rev-vdW-DF2 run on AlN(10-10), with one OH on each top Al and one H on each top N, band of the bend of OH bonded to Al (mixed with the Al-O stretch of OH bonded to Al; 3 modes per cell) at the reacting site before the step O-H* + Hf(NMe2)4 → O-Hf(NMe2)3* + HNMe2, 0.9 nm² cell (remark: not checked against measurements) finished: integrated IR absorption intensity per cell, polarised along the surface normal = 52 km/mol
DFT (PBEsol) run on Si₀.₅Ge₀.₅(100) bearing OH at the Si end and H at the Ge end of each dimer, zigzagging along the dimer row, band of the Si-O stretch of OH bonded to Si (mixed with the bend of OH bonded to Si; motion of the slab's own bonds; the higher in wavenumber of 2 such; 3 modes per cell), in-plane cell area of 1.2 nm² (remark: not checked against measurements; one random arrangement of the alloy; rough, from few k-points) finished: IR band intensity per simulation cell (sum over both field directions parallel to the surface) = 280 km/mol
DFT (PBEsol) run on hydroxylated (101) face of α-cristobalite SiO₂ with 4.9 OH nm⁻² present as single silanols, band of the O-H stretch of weakly hydrogen-bonded OH bonded to Si (the higher in wavenumber of 2 such; one mode per cell) at the reacting site before the step O-HfI3* + NH3 → O-HfI2(NH2)* + HI (earlier: HfI4 binds at O-H and loses I as HI), in-plane cell area of 1.6 nm² (remark: not checked against measurements) finished: integrated IR absorption intensity per cell, polarised along the surface normal = 1.1 km/mol
rev-vdW-DF2 run on bare Ge(100), with buckled dimers (p(2×2)), band of the symmetric C-H stretch of CH3 bonded to N (one mode per cell) at the reacting site after the step SiMe3(NMe2) → SiMe3* + NMe2*, 1.3 nm² cell (remark: not checked against measurements; the product may have lower forms) finished: integrated IR absorption intensity per cell, polarised along the surface normal = 5.9 km/mol
rev-vdW-DF2 run on H-terminated Si(100)-(2×1) (one H per dimer atom), band of the C-C stretch of CH3 bonded to C (the highest in wavenumber of 3 such; 3 modes per cell) at the reacting site after the step Si-H* + Hf(NEt2)4 → Si-Hf(NEt2)3* + HNEt2, in-plane cell area of 1.2 nm² (remark: not checked against measurements; the product may have lower forms) finished: integrated IR absorption intensity per cell, polarised along the surface normal = 1.3 km/mol
DFT (PBEsol) run on (0001)-oriented β-Si₃N₄ with 6.0 NH₂ and 6.0 NH surface species per nm², band of the Hf-N stretch of NH2 bonded to Hf (mixed with the motion of the slab's own bonds; the higher in wavenumber of 2 such; one mode per cell) at the reacting site before the step N-HfCl(NH2)2* + NH3 → N-Hf(NH2)3* + HCl (earlier: HfCl4 binds at N-H and loses Cl as HCl, then NH3 replaces the grafted group's Cl with NH2, releasing HCl (twice)), in-plane cell area of 1.5 nm² (remark: not checked against measurements; less sure, as it couples to atoms that were held) finished: integrated IR absorption intensity per cell, polarised along the surface normal = 8.1 km/mol
r²SCAN+rVV10 run on bare Rh(111), band of the up-and-down vibration of H bonded to three Rh (one mode per cell) at the reacting site before the step NMe2* + H* → HNMe2 (earlier: HNMe2 dissociates at a bond to H), 1.0 nm² cell (remark: not checked against measurements) finished: integrated IR absorption intensity per cell, polarised along the surface normal = 0.1 km/mol
r²SCAN+rVV10 run on bare Mo(110), band of the C-H stretch of CH bonded to two C and Mo (one mode per cell) at the reacting site before the step C5H5* → C5H4* + H* (earlier: Cp is adsorbed alone), 1.1 nm² cell (remark: not checked against measurements) finished: integrated IR absorption intensity per cell, polarised along the surface normal = 0.0 km/mol